DFT results

crystal & space group & case & theory & result & measured \\
\hline
B20 GaPt & - & (1 1 0) surface & DFT (r2SCAN) & work function 4.80 eV & - \\
indium(II) telluride & P6$_{3}$/mmc & (11-21) surface & r2SCAN+rVV10 & surface energy 0.48 J/m² & - \\
Be4BN2 & R-3m & - & DFT (r2SCAN) & density 2.53 g/cm³; cohesive energy 5.08 eV/atom & - \\
Al$_{3}$B & R-3m & - & DFT (r2SCAN) & volume 13.5 Å³ per atom & - \\
alpha-GeTe & R3m & - & HSE06, on the structure from r2SCAN+rVV10, of the electrons alone, at long wavelengths & birefringence in HSE06 0.640; refractive index in HSE06 5.637 & refractive index = 6 (distorted rock-salt, electronic part, low-frequency (long-wavelength) limit) \\
ZnSiAs2 & I212121 & - & hybrid DFT (HSE06) & computed least direct gap 1.72 eV & ZnSiAs2 (chalcopyrite, I-42d): smallest direct gap = 2.13 eV (300 K, A transition, pseudodirect material) \\
YN & P63/mmc & - & hybrid DFT (HSE06) & computed band gap 0.67 eV & YN (Fm-3m): band gap = 1.5 eV \\
RuV & P4/nmm & - & DFT (r2SCAN) & root-mean-square Fermi velocity 4.22 10⁵ m/s & - \\
Sb6Te2Se & R-3m & - & r2SCAN+rVV10 & energy of formation -0.09 eV per atom & - \\
PdGeSe & Pca21 & - & DFT (r2SCAN) & volume 18.7 Å³ per atom & - \\
Mo$_{2}$WO$_{6}$ & Pbcn & - & r2SCAN+U & net moment 0.00 μB per atom & - \\
Al$_{10}$Ga$_{4}$ZnZr & P4/mmm & - & DFT (r2SCAN) & net moment 0.00 μB per atom & - \\
ordered SrHg$_{1.5}$Cd$_{0.5}$O$_{3}$ & C2/m & - & SCAN & energy of formation -1.50 eV per atom & - \\
YLi$_{3}$As$_{2}$ & P-3m1 & (0001) surface & DFT (r2SCAN) & ionization potential 3.04 eV & - \\
Al$_{7}$ZnSc$_{3}$Ge & Pmmm & - & DFT (PBEsol) & resistivity at 300 K 10.5 μΩ cm & - \\
RuCoP & P4/nmm & - & DFT (r2SCAN) & net moment 0.00 μB per atom & - \\